HSE06 hybrid DFT gives substitutional boron on the hafnium site in monoclinic hafnia (total spin moment of 1 μB in the 0 charge state and 0 μB in the -1 charge state) (remark: it has rearranged away from the named sites; such values missed their lab check) a 1D effective phonon energy ħΩ, charge 0, 0/-1 CCD of 28 meV, a reorganisation energy λ for q = -1, starting at the q = 0 equilibrium geometry of 1.51 eV, a Huang–Rhys S of the final charge state -1 after a vertical transition at the geometry of charge state 0 of 41, a 1D effective phonon energy ħΩ, charge -1, 0/-1 CCD of 32 meV and a PL FWHM (0 K, electron capture, initial charge 0) of 0.61 eV.